RuNb4Ti4 in Fmmm, No. 69 | r2SCAN meta-GGA | unscreened Drude plasma energy: 3.46 eV | lowest unscreened intraband plasma energy over electric-field directions: 3.30 eV | lowest-energy plasmon: 10.24 eV | plasmonic quality factor −ε1/ε2 at 633 nm: 0.13 | opaque-surface solar absorptance α_sol: 35 % | daylight transmittance of a 10 nm film: 19 %
La2Au3ZnIn4 in P-4m2 | r2SCAN meta-GGA | unscreened Drude plasma energy: 4.78 eV | lowest unscreened intraband plasma energy over electric-field directions: 4.14 eV | lowest-energy plasmon: 11.21 eV | plasmonic quality factor −ε1/ε2 at 633 nm: 0.30 | opaque-surface solar absorptance α_sol: 41 % | daylight transmittance of a 10 nm film: 31 %
Mg2Rh4GaSi in P4/mmm | r2SCAN meta-GGA | unscreened Drude plasma energy: 4.76 eV | lowest unscreened intraband plasma energy over electric-field directions: 4.69 eV | lowest-energy plasmon: 19.18 eV | opaque-surface solar absorptance α_sol: 46 % | daylight transmittance of a 10 nm film: 27 % | width of the hyperbolic frequency range: 0.00 eV
Zn6AgIrBa2 in Fm-3m, No. 225 | r2SCAN meta-GGA | unscreened Drude plasma energy: 2.19 eV | lowest-energy plasmon: 10.70 eV | opaque-surface solar absorptance α_sol: 54 % | daylight transmittance of a 10 nm film: 29 % | interband ε2 averaged over 800–2500 nm: 16
IrMg2Sc in Cmcm, No. 63 | r2SCAN meta-GGA | unscreened Drude plasma energy: 4.19 eV | lowest unscreened intraband plasma energy over electric-field directions: 3.63 eV | lowest-energy plasmon: 10.69 eV | plasmonic quality factor −ε1/ε2 at 633 nm: 0.12 | opaque-surface solar absorptance α_sol: 44 % | daylight transmittance of a 10 nm film: 35 %
Zn3AgHf2 in Fmmm, No. 69 | r2SCAN meta-GGA | unscreened Drude plasma energy: 4.84 eV | lowest unscreened intraband plasma energy over electric-field directions: 3.57 eV | lowest-energy plasmon: 3.87 eV | transparency bandwidth above the plasmon resonance: 0.00 eV | plasmonic quality factor −ε1/ε2 at 633 nm: 0.27 | opaque-surface solar absorptance α_sol: 43 %
ZnAuYCa in P4mm, No. 99 | r2SCAN meta-GGA | unscreened Drude plasma energy: 4.29 eV | lowest unscreened intraband plasma energy over electric-field directions: 3.65 eV | lowest-energy plasmon: 11.97 eV | plasmonic quality factor −ε1/ε2 at 633 nm: 0.77 | opaque-surface solar absorptance α_sol: 36 % | daylight transmittance of a 10 nm film: 45 %
Ru6Ti5As in Immm, No. 71 | r2SCAN meta-GGA | unscreened Drude plasma energy: 2.57 eV | lowest unscreened intraband plasma energy over electric-field directions: 2.27 eV | lowest-energy plasmon: 13.46 eV | opaque-surface solar absorptance α_sol: 43 % | daylight transmittance of a 10 nm film: 11 % | width of the hyperbolic frequency range: 0.00 eV
Ta3Ga2N in P4132 | r2SCAN meta-GGA | unscreened Drude plasma energy: 1.92 eV | lowest-energy plasmon: 20.16 eV | opaque-surface solar absorptance α_sol: 43 % | daylight transmittance of a 10 nm film: 20 % | interband ε2 averaged over 800–2500 nm: 51
SrBi in P4/mmm | r2SCAN+rVV10 | unscreened Drude plasma energy: 5.28 eV | lowest unscreened intraband plasma energy over electric-field directions: 3.42 eV | lowest-energy plasmon: 2.78 eV | transparency bandwidth above the plasmon resonance: 0.00 eV | opaque-surface solar absorptance α_sol: 50 % | daylight transmittance of a 10 nm film: 55 %
ZrLa3As4 in Cmmm, No. 65 | r2SCAN+rVV10 | unscreened Drude plasma energy: 3.40 eV | lowest unscreened intraband plasma energy over electric-field directions: 3.32 eV | lowest-energy plasmon: 0.89 eV | transparency bandwidth above the plasmon resonance: 0.12 eV | opaque-surface solar absorptance α_sol: 62 % | daylight transmittance of a 10 nm film: 36 %
Y8BTe4S3 in R-3m, No. 166 | r2SCAN+rVV10 | unscreened Drude plasma energy: 2.45 eV | lowest unscreened intraband plasma energy over electric-field directions: 1.58 eV | lowest-energy plasmon: 16.64 eV | opaque-surface solar absorptance α_sol: 58 % | daylight transmittance of a 10 nm film: 52 % | width of the hyperbolic frequency range: 0.00 eV
SrYAl in Cmcm | r2SCAN meta-GGA | unscreened Drude plasma energy: 2.69 eV | lowest unscreened intraband plasma energy over electric-field directions: 1.23 eV | lowest-energy plasmon: 10.60 eV | plasmonic quality factor −ε1/ε2 at 633 nm: 0.13 | opaque-surface solar absorptance α_sol: 48 % | daylight transmittance of a 10 nm film: 36 %
ZnTe in Cmcm | r2SCAN+rVV10 | unscreened Drude plasma energy: 3.86 eV | lowest unscreened intraband plasma energy over electric-field directions: 2.61 eV | lowest-energy plasmon: 15.75 eV | opaque-surface solar absorptance α_sol: 63 % | daylight transmittance of a 10 nm film: 41 % | width of the hyperbolic frequency range: 0.15 eV
Pd6HfCa in P4/mmm, No. 123 | r2SCAN meta-GGA | unscreened Drude plasma energy: 3.96 eV | lowest unscreened intraband plasma energy over electric-field directions: 3.82 eV | lowest-energy plasmon: 9.41 eV | opaque-surface solar absorptance α_sol: 48 % | daylight transmittance of a 10 nm film: 13 % | width of the hyperbolic frequency range: 0.00 eV
Al3AgY3Ge2 in P-62m, No. 189 | r2SCAN meta-GGA | unscreened Drude plasma energy: 3.25 eV | lowest unscreened intraband plasma energy over electric-field directions: 2.61 eV | lowest-energy plasmon: 14.85 eV | opaque-surface solar absorptance α_sol: 44 % | daylight transmittance of a 10 nm film: 22 % | width of the hyperbolic frequency range: 0.00 eV